| Crystal | Symmetry | System | Method | Remark | Result |
|---|---|---|---|---|---|
| InAlGa2TeSeS2 | Cm | - | rev-vdW-DF2 | - | volume per atom 26 Å3/atom |
| brownmillerite Al2Ca2O5 | - | Ta at the Ca position, sublattice concentration 1/8 | hybrid DFT (HSE06) | - | calculated largest E_g near the Fermi energy 2.855 eV; calculated energy gap between occupied and unoccupied states 2.080 eV; total spin magnetic moment of the cell 1 μ_B; highest spin moment of any atom 0.435 μ_B |
| orthorhombic WP2 | - | (100)-oriented surface, film thickness 4.7 Å | DFT (r2SCAN) | - | average nearest-neighbor distance ⟨d_NN⟩ 2.247 Å; slab thickness between the outermost nuclei 3.230 Å; min. internuclear distance 2.143 Å |
| W3V3Ge2 | R32 | (10-10)-oriented surface, film thickness 9.8 Å | vdW-DF3-opt2 | - | D(E) averaged from about 0.2 eV below to about 0.2 eV above E_F 0.854 states/eV per atom |
| IrSc2 | Fd-3m | Co at the Ir position, sublattice concentration 1/8 | vdW-DF-cx | doubtful: it includes the strain energy of another functional's geometry | substitution energy 1.6 eV |
| OsMgO4 | - | thin film exposing the (010) face, approximately 13 Å in thickness, {110}-oriented in the parent tetragonal frame, sulfur in place of the outermost oxygen | DFT (r2SCAN) | - | net magnetic moment μ 0.1 μB/atom |
| AlTa3C2 MAX phase | - | Ti at the Ta position (3-fold site), sublattice concentration 1/24 | hybrid DFT (HSE06) | - | D(E) averaged from about 0.4 eV below to about 0.4 eV above E_F 0.181 states/eV per atom |
| NiV | P4/nmm | (001)-oriented surface, film thickness 10.8 Å | PBEsol+SOC | - | calculated band-gap energy 0.0 eV |